formula; system; method; remark; Nα − Nβ at R = 0.3 Å; Nα − Nβ at R = 1.2 Å; Nα − Nβ at R = 1.3 Å; Nα − Nβ at R = 2.4 Å
isolated neutral Na–Mn atom pair; lowest-energy spin-unrestricted solution found; scalar-relativistic ωB97M-V; unlike r2SCAN's; 0.00; 2; 2; 6